DFT results

CuZrF6·4H2O (No. 14), neutral vacant O site, 4e (0.25, 0.62, 0.43), O-rich environment; r²SCAN+rVV10; unrelaxed formation energy: 6.90 eV; change of net moment: 0.0 μB
AlPS4 (P-42c), interstitial S; r²SCAN+rVV10 with HSE06 band edges; zero phonon line (hole capture at charge -2): 2.50 eV; relaxation energy (hole capture at charge -2): 0.60 eV; mean phonon energy (hole capture at charge -2): 34 meV; lower bound on the Huang Rhys factor (hole capture at charge -2): 17.7; classical barrier to nonradiative capture (hole capture at charge -2): 1.52 eV; emission peak if radiative (hole capture at charge -2): 1.91 eV
HfSe2S (No. 11), (001)-oriented surface, 2 Se termination above Hf; r²SCAN+rVV10; surface energy: 0.2 J/m²
CuLaOS (No. 129), substitutional Zr on the La site; HSE06 hybrid DFT; transition level above valence band (+1/0): 1.61 eV; transition level below conduction band (+1/0): 1.28 eV; transition level above valence band (0/-1): 2.02 eV; transition level below conduction band (0/-1): 0.88 eV
FeSc2Ge2 (No. 12), (20-1)-oriented surface, Sc termination above Ge; r2SCAN meta-GGA; surface energy: 1.1 J/m²
Zn4Cu2Sr9O14 (No. 12), substitutional Fe on the Zn site, Wyckoff position 4i (0.39, 0, 0.8); DD-RSH-CAM; transition level above valence band (+1/0): 3.53 eV; transition level below conduction band (+1/0): 1.26 eV
HgCd2O3 (R-3m), Tb on Hg's site, in equilibrium with the phases into which the crystal would decompose; r²SCAN with HSE06 band edges (remark: further charges may be stable); formation energy with Fermi level at valence band top (charge +1): 2.98 eV; formation energy with Fermi level at valence band top (charge 0): 4.28 eV
PoO2 (No. 225), Li at an interstitial site; r²SCAN with HSE06 band edges; transition level below conduction band (+1/0): 0.00 eV
InZn2F8 (No. 2); r²SCAN+rVV10; nearest neighbours (Zn–F): 1.88 Å; nearest neighbours (In–F): 2.06 Å
CuTe (No. 59); r²SCAN+rVV10; calculated layer band gap: 0.00 eV
double perovskite NiSr2TeO6 (No. 12), neutral vacant Te site, in the tellurium-rich limit; r²SCAN+U; unrelaxed formation energy: 13.33 eV; change of net moment: 0.0 μB
luzonite Ga3AlAs4 (P-43m), Ga vacancy; r²SCAN with HSE06 band edges (remark: further charges may be stable); transition level above valence band (-2/-3): 0.98 eV; transition level below conduction band (-2/-3): 0.68 eV